Calculated properties

transition-state theory on HSE06-D3(BJ)//r2SCAN+rVV10 with a CCSD(T) cluster correction gives the reaction O-SiH2(SiH3)* + NH3 → O-SiH2(NH2)* + SiH4 (co-reactant's ligand exchange; following O-H* + Si3H8 → O-SiH2(SiH3)* + SiH4; the grafted Si is bonded to one O of the surface) on OH-terminated α-cristobalite SiO2(101) with 4.9 OH nm⁻² as single silanols (1.63 nm² cell) (remark: r2SCAN+rVV10 missed its lab check on barriers; a higher saddle may lie on the way) a log_10 r for barrier crossing from the gas phase (r in s⁻¹ per unoccupied site, p = 1 Torr, T = 100 °C) of -12.3, a log_10 r for barrier crossing from the gas phase (r in s⁻¹ per unoccupied site, p = 1 Torr, T = 200 °C) of -9.3, a log_10 r for barrier crossing from the gas phase (r in s⁻¹ per unoccupied site, p = 1 Torr, T = 300 °C) of -7.4, a log_10 r for barrier crossing from the gas phase (r in s⁻¹ per unoccupied site, p = 1 Torr, T = 400 °C) of -6.0, a log10(k/s⁻¹) from the adsorbed state at 100 °C of -11.4 and a log10(k/s⁻¹) from the adsorbed state at 200 °C of -6.5.